CsCl-type CuSc was studied in WC, where its DOS near EF (about ±0.2 eV) equals 0.655 states/eV per atom and its mean Fermi speed equals 4.993 10⁵ m/s.
orthorhombic O3 Sn2 Zn1 in Immm was studied in PBE, where its DOS near EF (about ±0.2 eV) equals 0.131 states/eV per atom.
hexagonal Co1 In1 Ni1 in P63/mmc (under 16 GPa pressure) was studied in PBE, where its DOS near EF (about ±0.2 eV) equals 1.015 states/eV per atom and its spin polarisation of the electronic states near the Fermi level equals -16.32 %.
orthorhombic ordered TiGa0.5Al0.5 in Cmmm (biaxially strained by +0.75% in the (100) plane) was studied in r2SCAN, where its DOS near EF (about ±0.2 eV) equals 0.718 states/eV per atom and its mean Fermi speed equals 3.713 10⁵ m/s.
trigonal Hf1 S4 W1 in P3m1 (keeping the WHfSe4 lattice) was studied in r2SCAN+rVV10, where its DOS near EF (about ±0.2 eV) equals 0.268 states/eV per atom.
hexagonal Sn2 V1 in P6422 (uniaxial strain ∥ [0001]: +3.6%) was studied in r2SCAN+rVV10, where its DOS near EF (about ±0.2 eV) equals 0.237 states/eV per atom, its spin polarisation of the electronic states near the Fermi level equals -94.42 % and its highest spin magnetic moment among all atomic sites equals 1.170 μB.
Within AM05, monoclinic Ge3 Ni1 Pd3 Pt2 in Pm is found to have a DOS near EF (about ±0.2 eV) of 0.245 states/eV per atom.
Within RPBE, bcc Fe (under 2 GPa pressure) is found to have a DOS near EF (about ±0.2 eV) of 0.978 states/eV per atom, a mean Fermi speed of 3.844 10⁵ m/s, a spin polarisation of the electronic states near the Fermi level of 42.54 %, a highest spin magnetic moment among all atomic sites of 2.238 μB, a Drude ħω_p (rms average over x, y and z) of 6.553 eV and a direction-averaged resistivity scaling figure of merit (ρ0λ) of 5.598 10⁻¹⁶ Ω m². When Fe (Im-3m) at ambient pressure is measured, the ordered moment is 2.2 μB (for Fe, polarized neutron diffraction) and the plasma energy is 3.94 eV (from infrared Drude fit, optical).
Within LDA, orthorhombic Cu1 In2 in Amm2 (under 2 GPa pressure) is found to have a DOS near EF (about ±0.2 eV) of 0.378 states/eV per atom.
rutile-type PdF2 in P42/mnm was studied in PBE, where its DOS near EF (about ±0.2 eV) equals 0.776 states/eV per atom.
orthorhombic Co2 Mn1 Pt1 in Pmm2 was studied in PBE, where its DOS near EF (about ±0.2 eV) equals 1.361 states/eV per atom, its mean Fermi speed equals 2.001 10⁵ m/s, its spin polarisation of the electronic states near the Fermi level equals -15.33 % and its highest spin magnetic moment among all atomic sites equals 3.132 μB.
TiAl2 in Cmmm (-1.5% biaxial strain in the (001) plane) was studied in PBE, where its DOS near EF (about ±0.2 eV) equals 0.412 states/eV per atom, its strain energy Es equals 5.012 meV atom⁻¹ and its mean in-plane stress σ∥ (positive = tensile) equals -3.422 GPa.
Within rSCAN, orthorhombic Cr2 Si6 Ti1 in C222 is found to have a DOS near EF (about ±0.2 eV) of 0.525 states/eV per atom.
orthorhombic C1 N2 Zr3 in Immm was studied in LDA, where its DOS near EF (about ±0.2 eV) equals 0.286 states/eV per atom.
Within PW91, rhombohedral Mo1 N3 Ta1 W1 in R3 (biaxially strained by +1.5% in the (0001) plane) is found to have a DOS near EF (about ±0.2 eV) of 0.520 states/eV per atom.
Within LDA, hexagonal Na1 S1 in P63/mmc is found to have a DOS near EF (about ±0.2 eV) of 1.795 states/eV per atom, a mean Fermi speed of 1.407 10⁵ m/s and a relative energy vs. the P-62m polymorph of 647.1 meV atom⁻¹.